Calculated properties

Formula	Space group	Case	Theory	Result
LaAlTe2	Pm, No. 6	T/K = 600	r2SCAN+rVV10	median free path (heat carriers) 15 nm; median speed (heat carriers) 2.1 km/s; median lifetime (heat carriers) 7.1 ps
CuFe5O8	F-43m, No. 216	-	PBEsol+U	largest longitudinal e 0.16 C/m²; largest longitudinal d 1.1 pC/N; largest shear d 2.0 pC/N; size of hydrostatic d 0.0 pC/N; largest longitudinal g 6.9 mV m/N; largest thickness coupling k2 0.1 %